{"compound": "Zn(0001) (P63/mmc) grown on Ir(111) (Fm-3m)", "method": "r2SCAN+rVV10", "ideal work of separation [J m⁻²]": 4.12, "minimum interfacial distance [Å]": 2.63, "CPD [eV]": -1.19}
{"compound": "Fm-3m Ir(111) on Pn-3m SiC2N4(111)", "method": "r2SCAN+rVV10", "minimum interfacial distance [Å]": 2.16}
{"compound": "HfH2(101) (I4/mmm)/Ar(110) (Fm-3m) contact", "method": "r2SCAN+rVV10 with HSE06 band edges", "remark": "this method failed a lab check: a barrier's change between two metals on one substrate", "barrier height Φ_Bn [eV]": 3.13, "barrier height Φ_Bp [eV]": 7.28}
{"compound": "VRh3(110) (Pm-3m)/La2Si2O7(011) (P21/c) contact", "method": "r2SCAN+rVV10 with HSE06 band edges", "remark": "this method failed a lab check: a barrier's change between two metals on one substrate", "barrier height Φ_Bn [eV]": 3.11, "barrier height Φ_Bp [eV]": 3.83}
{"compound": "Pm-3m Ba3SnO(100) on Fm-3m TiN(100), fit 2", "method": "r2SCAN+rVV10", "ideal work of separation [J m⁻²]": 0.946, "minimum interfacial distance [Å]": 2.90, "CPD [eV]": -0.174}
{"compound": "Cu(100) (Fm-3m) grown on ZnO2H2(101) (P212121)", "method": "r2SCAN+rVV10", "minimum interfacial distance [Å]": 2.05, "interface dipole potential [eV]": 0.294}
{"compound": "O2Sc", "space_group": "C2/m", "method": "r2SCAN", "modulus of rigidity [GPa]": 95, "Young's modulus E [GPa]": 244}
{"compound": "TiAl(101) deposited on ZrO2(001) (baddeleyite structure)", "method": "r2SCAN+rVV10 with HSE06 band edges", "barrier height Φ_Bn [eV]": 0.932}